DFT-HSE06 predicts that the complex formed by S on the O site and Ca on the Hf site in monoclinic HfO₂ (ground-state configuration in each charge state) (remark: not checked against measurements) has a ΔEf (q = 0) at a hydrostatic volume change ΔV/V0 = -1.5% of 326 meV, a ΔEf (q = 0) at a hydrostatic volume change ΔV/V0 = +1.5% of -302 meV, a strain-induced shift in formation energy under -2% in-plane biaxial strain on (001), charge state q = 0 of 647 meV, a strain-induced shift in formation energy under +2% in-plane biaxial strain on (001), charge state q = 0 of -677 meV, a ΔE^f (q = 0, σ ∥ [100], ε = -1%) of 214 meV and a ΔE^f (q = 0, σ ∥ [100], ε = +1%) of -209 meV.
DFT-r2SCAN predicts that the complex formed by Hf on the Si site and F on the O site in alpha-quartz SiO₂ [P3₂21] (M_tot = 1 μ_B at q = 0, M_tot = 0 μ_B at q = -1, metastable state at q = -1) (remark: it has rearranged away from the named sites; one charge is never the lowest (negative U); one vibration describes it poorly; such barriers missed their lab check, and real ones can be far lower) has a classical electron-capture energy barrier from the crossing of the configuration-coordinate curves, initial charge 0 of 0.11 eV, an activation barrier for capture of an electron at charge 0, Marcus model of 0.12 eV, a classical hole capture barrier at charge -1 from the configuration coordinate diagram of 1.17 eV and a Marcus barrier for valence-band hole capture by the -1 charge state of 0.57 eV.